Simulation summary

Formula & Space group & Case & Method & Conduction band minimum below the vacuum level [eV] \\
\hline
ordered WS₀.₅Se₁.₅ & P2/m & sheet, 2L & PBE+D3(BJ) & 3.92 \\
Sn₃STe₂(101̄0) surface & P3̄m1 & 7.5 Å thin film & DFT-PBEsol & 4.45 \\
BiSb₃Te₆ & - & sheet & HSE06@PBE & 3.91 \\
SiO₂ & - & (0001) film, roughly 7 angstroms thick & DFT-PBEsol & 4.94 \\